Calculated properties

Calculations on the reaction [CH3][N]1[SiH]2[N]([CH3])[C]12[CH3]* → [CH3][N]1[Si]2[N]([CH3])[C]12[CH3]* + H* on Ni/Si-terminated NiSi(010) (axes b < a < c) with RPBE//rev-vdW-DF2 (remark: it probably has a faster way to split; the top lies below the separated reactants or products) yield an E_TS relative to the gas-phase reactant of -1.68 eV.
Calculations on an O vacancy in amorphous In2O3 (in cells of 150 atoms) (average of 9 O sites with 4 nearest-neighbor In) with DFT-HSE06 (remark: a learned potential made the glass; not checked against measurements) yield a smallest single-jump barrier for the vacancy to move, charge +2 of 0.62 eV.
With one-shot HSE06 on r2SCAN+rVV10 orbitals and geometries, we obtain for a freestanding (101)-oriented ZrO2 thin film 6 cation layers thick, cut from the ferroelectric orthorhombic Pca2_1 phase (P along [001], double-sided H2O adsorption (3 per face) with 1 H⁺ removed at P+ and re-adsorbed at P−, all per 37 Å² cell) (remark: not checked against measurements) a γ_surf (mean of both faces, relative to the crystal and free H2O at 0 K) of 0.0 J/m².
Calculations on a free-standing 1.11 nm thick (001) film of Al3Hf (I4/mmm) (D022 structure, 5 atomic layers, both faces Al-terminated, 300 K, current along [010], by projection on atomic spheres) with DFT-r2SCAN yield a fraction of the ballistic conductance carried by layer 1 from the top (Al) of 13.0 %, a ballistic conductance projected onto layer 2 from the top (Al + Hf), normalized to the total of 35.1 % and a fraction of the ballistic conductance carried by layer 3 from the top (Al) of 3.9 %.
Calculations on the reaction Ru(tmm)(CO)3* → Ru(CO)3* + tmm* on Ru(10-15) precovered with 11.8 H per nm² (1.69 nm² cell, tmm: trimethylenemethane) with rev-vdW-DF2 (remark: this method missed its lab check on clean surfaces' barriers; a ligand is bound by another atom than usual) yield a forward activation barrier from the adsorbed reactant of 0.80 eV.
With harmonic transition-state theory on rev-vdW-DF2, we obtain for the reaction Ir(C2H4)2(Cp)* → Ir(C2H4)2* + (Cp)* on Ir(211) precovered with 5.5 H per nm² (simulation cell of 1.82 nm² in the surface plane) (remark: this method missed its lab check on clean surfaces' barriers; an adsorbate's ring lies on the surface, and has nearly left its metal; the barrier may be far too high, as the path may not begin at the reactant's lowest pose; may be too fast, as any rise to the separated fragments isn't counted) a decadic logarithm of the forward rate coefficient in s⁻¹ at 200 °C of -1.2, a decadic logarithm of the forward rate coefficient in s⁻¹ at 300 °C of 1.2 and a decadic logarithm of the forward rate coefficient in s⁻¹ at 400 °C of 2.9.
With DFT-r2SCAN, we obtain for scandium trialuminide (Pm-3m) (L1_2 structure, uniaxial compression along [110], all other stress components relaxed) (remark: past the first instability in r2SCAN) a ρv² of the softest acoustic phonon as q → 0 (compressive strain ε = 18%) of -6.1 GPa, a ρv² of the softest acoustic phonon as q → 0 (compressive strain ε = 20%) of -29.7 GPa and a ρv² of the softest acoustic phonon as q → 0 (compressive strain ε = 30%) of -201.0 GPa.
With rev-vdW-DF2, we obtain for Hf(CH3NCH2)(N(CH3)2)2Cp adsorbed on Hf/N-terminated HfN(100) (remark: some starts fell apart, so it may be short-lived) a net Bader charge of the adsorbate of -1.10 e, an adsorbate-induced work function change, one adsorbate per 1.54 nm² of 0.10 eV and a highest harmonic vibrational frequency of the adsorbate of 3124 cm^-1.
With DD-PBE0 on HSE06 geometries, we obtain for N on O's site next to Si on Hf's site in HfZrO4 (Pc) (polar orthorhombic phase, Hf and Zr in alternate (001) planes, charge +2, spin 1/2, on the O site with 2 Hf and 2 Zr at a mean 2.19 Å, about C1 symmetry, nucleus: O with 1 Si at 1.64 Å, 1 Hf at 2.16 Å and 1 Zr at 2.41 Å, 2.54 Å from the atom with the most spin) an isotropic part of the ¹⁷O hyperfine tensor of -4.68 MHz, a ¹⁷O dipolar hyperfine coupling T (A∥ = a_iso + 2T) of -3.06 MHz, a C_Q(¹⁷O) of -3.89 MHz and a N↑ − N↓ in the atom's Voronoi cell of 0.017 electrons.
Calculations on an O atom (bonded to 1 In and 2 Ga; to 2 In and 2 Ga without the defect; 3.76 Å from the defect) at interstitial H (charge -1; as a hydroxyl; nearest metals Ga at 2.5 Å, In at 2.6 Å, In at 2.6 Å, Ga at 2.6 Å and In at 3.1 Å) in amorphous In-Ga-Zn oxide (In:Ga:Zn = 3:1:1) with DFT-r2SCAN (remark: such values missed their lab check; a learned potential made the glass; metals trap two of the electrons, and in HSE06 such forms are almost never as stable as charge +1) yield a ¹⁷O QCC (C_Q) of 5.20 MHz and an EFG tensor asymmetry of 0.32.
Calculations on gaseous MoCl5(thf) (name: pentachloro(tetrahydrofuran)molybdenum) with binary-encounter-Bethe (BEB) theory on G0W0 levels//ωB97X-D3(BJ) (remark: not checked against measurements) yield a total EI cross section (10 eV) of 0.0652 Å², a total EI cross section (12 eV) of 1.17 Å², a total EI cross section (15 eV) of 5.47 Å², a total EI cross section (20 eV) of 13.7 Å², a total EI cross section (30 eV) of 24.9 Å² and a total EI cross section (50 eV) of 33.7 Å².
With DFT-PBEsol, we obtain for Mg GB diffusion in fcc Al (along the Σ3(112)[1-10] STGB) (remark: the same calculation in r2SCAN missed its lab check; may depend on the cell's width) an energy barrier for Mg interstitial or interstitialcy migration along [1-10] of 0.72 eV.
With r2SCAN on HSE06 geometries, we obtain for the Li interstitial next to a substitutional B impurity at the Si site (Li_i–B_Si) in alpha-quartz silica (charge -1, spin 1/2, about C1 symmetry, nucleus: O with 2 Si at 1.60 to 1.70 Å, 1.7 Å from the atom with the most spin) (remark: this charge is never the stable one; in a test radical the isotropic part was over 25% off the all-electron value) an isotropic part of the ¹⁷O hyperfine tensor of -133 MHz and a ¹⁷O dipolar hyperfine coupling T (A∥ = a_iso + 2T) of -21.0 MHz.
Calculations on vacancy-mediated Os diffusion in zirconium carbide (Fm-3m) (C-site species + V_C pair, chemical-potential range cut off by elemental precipitation or spontaneous vacancies, stability against other compounds not imposed) with PBEsol on r2SCAN geometries (remark: the same calculation in r2SCAN missed its lab check; diffusion in real samples may be far faster) yield a Zr-rich activation energy for diffusion via equilibrium vacancies of 1.28 eV and a C-rich activation energy for diffusion via equilibrium vacancies of 2.25 eV.
Calculations on CH3CH2OH* dissociation to CH3CH2O* and H* on the PhEt-covered Mo(110) surface (1.7 PhEt/nm²) (1.75 nm² cell, PhEt: ethylbenzene) with harmonic transition-state theory on RPBE//rev-vdW-DF2 (remark: the search may have missed a lower arrangement of the layer; any barrier to entering the layer is left out) yield a log10 of the reactive sticking probability at 300 °C, assuming no blocking by the layer of -7.1.
With DFT-HSE06, we obtain for a substitutional Ta impurity at the Hf site next to a substitutional Si impurity at the Hf site (Ta_Hf–Si_Hf) in monoclinic hafnium oxide (P21/c) (charge 0, spin 1/2, about C1 symmetry, nucleus: O with 3 Hf at 2.06 to 2.14 Å, 2.72 Å from the atom with the most spin) a principal component of A(¹⁷O) with the smallest absolute value of -29.6 MHz, a ¹⁷O HFC principal value A_ii (second largest in magnitude) of -29.8 MHz, a principal component of A(¹⁷O) with the largest absolute value of -39.6 MHz and a core-polarization contribution to the ¹⁷O isotropic hyperfine coupling constant of 1.92 MHz.
Calculations on a Ga atom (bonded to 4 O at 1.84 to 1.89 Å) (the lower in coupling of 2 such) in a-InGaO (In:Ga = 1:2) (defect-free, melt-quenched sample 4) with LAK on r2SCAN geometries (remark: such values missed their lab check; a learned potential made the glass) yield a ⁷¹Ga quadrupole coupling constant (C_Q) of -8.1 MHz.
With DFT-r2SCAN, we obtain for interstitial hydrogen in amorphous indium tungsten zinc oxide (In:W:Zn = 3:1:2) (155-atom supercell, sample 6, E_F at the CBM, referenced to ½H2) (remark: a learned potential made the glass; not checked against measurements; includes a lasting rearrangement of the glass) a formation energy at the energetically preferred site for a hydroxyl beside a pair of trapped electrons, net charge -1 of -0.99 eV.
With DFT-r2SCAN, we obtain for polar orthorhombic (Pca21) Hf0.5Zr0.5O2 with Ga on 6.25% of the cation sites and P on 6.25% of the cation sites (stress-free, one Hf14Zr14Ga2P2O64 SQS, monodomain, 1 = long axis, 3 = polarization direction with fluorite as the nonpolar reference) (remark: not checked against measurements; functionals disagree widely) a piezoelectric strain coefficient d33 of -0.3 pm/V and a d33,f (clamped film, along c) of -4.15 pm/V.
Calculations on CaTiO3 perovskite, Ca site shared with 1 Bi and 1 K per 8 formula units (0 K clamped monodomain response, lowest-energy atomic arrangement found, zero-stress geometry in Pm, axes a_pc ≤ b_pc ≤ c_pc) with DFT (LDA) (remark: the same calculation in r2SCAN+rVV10 missed its lab check; the perovskite cell's tilts and polarity may come from its cation order; functionals give different space groups; seems to include a switch that may be irreversible; the cell is polar, so this may be a frozen ferroelectric's response; r2SCAN+rVV10 overestimates undoped CaTiO3's permittivity) yield a relative permittivity ε_r in the b direction from the D–E chord between ±1 MV/cm of 290, a field-induced polarization at 1 MV/cm along the b axis, for the stiffer field polarity of 9.10 μC/cm², a stored energy density at 1 MV/cm along the b axis for the stiffer field polarity of 4.20 J/cm³, an induced dipole moment per unit volume at 1 MV/cm along the dielectrically softer sense of b of 42.13 μC/cm² and an ESD at 1 MV/cm along b (softer bias polarity) of 4.82 J/cm³.
With PBEsol on r2SCAN geometries, we obtain for vacancy-mediated Ru diffusion in AlMo3 (Pm-3n) (substituting for Mo, as a complex with a vacant Mo site) (remark: not checked against measurements) an impurity–vacancy binding energy (positive if attractive) of 0.35 eV.
Calculations on the Si(SiH3)3–Cl + HF reaction in water (Si–Cl cleavage, cluster model of Si following a halogen etch) (2 added explicit waters, c(etchant) = 1 mol/L, along the associative path) with ωB97M-V/SMD//B3LYP-D4 (remark: this method missed its lab check) yield a largest free energy barrier at 25 °C measured from the reactants or any preceding minimum of 58.2 kJ/mol, a base-10 logarithm of the per-bond Eyring rate in s⁻¹ at 25 °C and an etchant concentration of 1 mol L⁻¹ of 2.6 and an Eyring log(k_2/M⁻¹ s⁻¹) per bond at 25 °C and infinite dilution of 2.6.
With r2SCAN+rVV10, we obtain for a C atom (bonded to H, 2 C and Co, and to Rh of the surface) of intact adsorbed CoCp2 on clean (111) surface of rhodium (at a coverage of 1.01/nm²) (remark: partly dissociated, with a bond stretched by over 18%; includes a rearrangement of the slab) a r(C-H) of 1.12 Å, a r(C-C) of 1.49 Å, a r(C-Co) of 2.27 Å, a C–Rh bond length to the surface of 2.12 Å and a perpendicular height above the outermost heavy atom of the adsorbate-free substrate of 2.1 Å.
With DFT-r2SCAN, we obtain for vacancy-mediated Bi diffusion in molybdenum monocarbide (P-6m2) (substituting for Mo, as a complex with a vacant Mo site) a Bader charge on Bi at the saddle point of 0.98 e, a Bi magnetic moment at the saddle point of 0 μB, a relaxation volume at the saddle point of 10.8 Å^3, a d_min(Bi-C) at the TS of 2.41 Å and a d_min(Bi-Mo) at the TS of 2.91 Å.
With LAK on r2SCAN geometries, we obtain for a hydroxyl's O at an O vacancy holding two H (charge +2) in amorphous mixed oxide of indium, gallium and zinc in the atomic proportions 2:1:2 (remark: such values missed their lab check; a learned potential made the glass; some sites aren't minima in HSE06; some sites include a lasting rearrangement of the glass) an average magnitude of C_Q = e²qQ/h for ¹⁷O across 7 sites of 5.16 MHz, a ¹⁷O C_Q magnitude (min of 7 sites) of 3.58 MHz, a largest absolute ¹⁷O quadrupole coupling constant C_Q among 7 sites of 6.40 MHz and a 1σ variation over 7 sites in the unsigned ¹⁷O NMR quadrupolar coupling C_Q of 1.02 MHz.
Calculations on Ru substituting for Ti at the coincidence interface of C54 TiSi2(001) with Ru(0001) (solute areal density 1/(0.79 nm²), lattice-matched with 1:3 surface cells at a relative rotation of 29.9°, Ru lattice strained 2% and 1.4%, lattice parameters ordered a < b < c) with RPBE (remark: the same calculation in r2SCAN missed its lab check; an idealized interface, with no sites tried inside the Ru; the conductor would break within itself first) yield a change in ideal work of separation per segregant atom, Rice-Wang thermodynamic model, segregant on the TiSi2 fracture surface (negative if embrittling) of -0.26 eV.
With DFT-r2SCAN, we obtain for a vacancy of Sn in rutile SnO2 (P42/mnm) (net spin 1 μB at charge -1 and 2 μB at charge -2, in a metastable form at charge -1) (remark: may be a broken-symmetry spin state; one charge is never the lowest (negative U); this method missed its lab check) a (−/2−) charge transition level above the VBM of 0.86 eV and a (−/2−) charge transition level below the CBM of 0.91 eV.
Calculations on N at a substitutional site next to Be at a substitutional site (N_C–Be_C) in cubic diamond (carbon) (charge 0, spin 1/2, about Cs symmetry, nucleus: C with 3 C at 1.50 to 1.53 Å and 1 Be at 1.64 Å, 2.7 Å from the atom with the most spin, mean of 2 alike) with PBEsol on HSE06 geometries yield an isotropic HFCC for ¹³C of 13.5 MHz, a b(¹³C) (where A∥ = a + 2b) of 8.26 MHz and a N↑ − N↓ in the atom's Voronoi cell of 0.064 electrons.
Calculations on a bilayer of GaSe-type GaInS2 (S-In-Ga-S from the bottom) on PtSe2 midway between AbC AccA and AbC BaaB stacking (stacking notation starts at the bottom, capitals mark anions, common in-plane lattice imposed on the layers) with rev-vdW-DF2 (remark: not checked against measurements) yield a potential step (top vacuum minus bottom vacuum) of 359.4 mV.
With PBE0-D3(BJ)/SMD//B3LYP-D4, we obtain for the HF2⁻-induced splitting of the Si–Si linkage in Si(SiH3)3-SiH3 (a molecular model of silicon) in water with NH4⁺ present (reactants plus 3 explicit H2O, preformed etchant complex conc. 1 M, direct non-adduct route) (remark: this method missed its lab check; the change with temperature is unreliable) a log10 k (Eyring, per bond, k in s⁻¹, 80 °C, 1 M preassociated etchant) of -10.1.
Calculations on the fourth transition state in the aqueous cleavage of the Si-N bond of Si(NHSiH3)F2-NHSiH3 (a cluster model of silicon nitride) by F⁻ with NH4⁺ (3 further explicit waters, etchant at 1 mol/L, its parts already together, associative path; at this point: Si-N breaks) with ωB97M-V/SMD//B3LYP-D4 yield a Wiberg index of the scissile Si–N bond to the leaving group of 0.09, an intrinsic atomic orbital (IAO) charge on the Si center of 1.95 e and an IAO partial charge of the leaving nitrogen atom of -1.00 e.
Calculations on an O atom (bonded to 2 Ga and 2 Zn; 3.36 Å from the defect) at an O vacancy holding one H (charge +1; as H on metal; the missing O was bonded to 1 Ga and 2 Zn; nearest metals Zn at 1.7 Å, Zn at 2.0 Å, Ga at 2.9 Å, Ga at 3.0 Å and Ga at 3.4 Å) in amorphous Ga-Zn oxide (Ga:Zn = 1:1) with DFT-r2SCAN (remark: such values missed their lab check; a learned potential made the glass) yield a ¹⁷O QCC (C_Q) of 2.82 MHz and an EFG tensor asymmetry of 0.41.